First-principles data

r2SCAN+rVV10 run on organosilicate glass (SiCOH) with one methyl group to three Si (modelled as Si30C10O55H30), one CH4 molecule, at one cell's bottleneck, centred 1.74 Å from the nearest atom of the undisturbed glass, closest contact H to H 2.02 Å, at the transition state (remark: the glass is a bond-switching model) finished: harmonic wavenumber of the guest with the glass held still (highest mode) = 3160 cm-1, harmonic wavenumber of the guest with the glass held still (2nd highest mode) = 3150 cm-1, harmonic wavenumber of the guest with the glass held still (3rd highest mode) = 3130 cm-1, harmonic wavenumber of the guest with the glass held still (4th highest mode) = 3020 cm-1, harmonic wavenumber of the guest with the glass held still (5th highest mode) = 1550 cm-1, harmonic wavenumber of the guest with the glass held still (6th highest mode) = 1550 cm-1
r2SCAN+rVV10 run on Ta2O5 in the amorphous state, one He atom, at the transition state in the bottleneck of one simulation cell, within a ring of 5 Ta and 5 O, centered 1.88 Å from the nearest atom of the unperturbed glass, shortest contact He···O 2.15 Å (remark: a learned potential made the glass) finished: harmonic wavenumber of the guest with the glass held still (highest mode) = 670 cm-1, harmonic wavenumber of the guest with the glass held still (2nd highest mode) = 340 cm-1